Simulation summary

According to DFT (r2SCAN), rhombohedral Ta$_2$WMoC$_3$ (tantalum tungsten molybdenum carbide) (#160) (spin-paired calculation) has an E$_{form}$ of -0.4 eV per atom.